r²SCAN gives a (001)-oriented AgCs2Cl surface [Cmcm] (19.5 Å slab) an E_surf of 0.19 J m-2.

MACE-MPA-0 (machine-learned potential) predicts that the (001) surface of Rb2VSe5 [C2] (4.9 Å film) (remark: not the ground state) has an E_surf of 0.23 J m-2.